DFT results

[r2SCAN on HSE06 geometries] diamond cubic Si in Fd-3m, substitutional gold dopant, charge 0, spin 1/2, about C1 symmetry, nucleus: Si with 3 Si at 2.30 to 2.36 Å and 1 Au at 2.38 Å, 3.95 Å from the atom with the most spin (remark: not the lowest state that a search found; the ground state is unsure): net spin within the atom's Voronoi cell = 0.065 electrons